First-principles data

At the LDA level, Sc3SnC (Pm-3m) shows an average DOS within approximately ±0.4 eV of the Fermi level of 0.447 states/eV per atom.